crystal & space group & system & functional & remark & result \\
\hline
ReSnTeS$_{2}$Se & Cm & - & DFT-HSE06 & - & electronic density of states near the Fermi level (within about 0.4 eV) 0.278 states/eV per atom \\
Ti$_{7}$Cr$_{6}$ & R$\bar{3}$m & - & AM05 & - & electronic density of states near the Fermi level (within about 0.4 eV) 1.224 states/eV per atom \\
Sn$_{3}$Ge$_{7}$Si$_{2}$ & Cm & +2% isotropic strain within the (010) plane & SCAN & - & electronic density of states near the Fermi level (within about 0.4 eV) 0.143 states/eV per atom \\
triclinic C12H8Br2AgN4 & #2 & - & DFT-r2SCAN & doubtful: a missing or small moment may come from starting with too little spin, or none & electronic density of states near the Fermi level (within about 0.4 eV) 0.104 states/eV per atom \\
La$_{4}$Pd$_{3}$Rh & P$\bar{1}$ & +2% isotropic strain within the (001) plane & rMS-RPBEl & - & electronic density of states near the Fermi level (within about 0.4 eV) 0.693 states/eV per atom \\
MgCdCu$_{3}$Ga & P6$_{3}$mc & - & DFT-PBEsol & - & electronic density of states near the Fermi level (within about 0.4 eV) 0.199 states/eV per atom \\
CdPbAs$_{2}$ & Ama2 & in the unit cell of CdSnAs$_{2}$ & DFT-PBEsol & - & electronic density of states near the Fermi level (within about 0.4 eV) 0.182 states/eV per atom \\
V15Fe & Cmmm & at 16 GPa & MS0 & - & electronic density of states near the Fermi level (within about 0.4 eV) 1.326 states/eV per atom \\
V$_{2}$Ta$_{3}$Nb$_{2}$C$_{7}$ & R3m & +2.4% strain along [0001], no Poisson relaxation & DFT-PBEsol & - & electronic density of states near the Fermi level (within about 0.4 eV) 0.414 states/eV per atom; E$_{strain}$ 9.980 meV atom⁻¹; uniaxial tensile stress (negative in compression) 12.65 GPa \\
YFe$_{2}$Al$_{2}$ & I4/mmm & ↑↓↑↓ spin stacking of (110) planes & r²SCAN-L & - & electronic density of states near the Fermi level (within about 0.4 eV) 0.881 states/eV per atom; largest atomic spin magnetic moment 1.384 Bohr magnetons \\
CaLa3Au2Si2 & P1 & - & DFT-HSE06 & - & electronic density of states near the Fermi level (within about 0.4 eV) 0.563 states/eV per atom \\
Zr$_{4}$MoGe$_{3}$ & I4/mcm & - & DFT-HSE06 & - & electronic density of states near the Fermi level (within about 0.4 eV) 0.397 states/eV per atom \\